Calculated properties

rev-vdW-DF2 gives the reaction AlH3(N(CH3)3)* → AlH2(N(CH3)3)* + H* on Al/Ni-terminated NiAl(110) precovered with 1.2 iPr-amd per nm² (1.64 nm² cell, iPr-amd: N,N'-diisopropylacetamidinate) (remark: this method missed its lab check on clean surfaces' barriers) an ETS − EIS, with the adsorbed reactant as initial state of 0.16 eV and an ETS relative to the gas-phase reactant of -1.47 eV.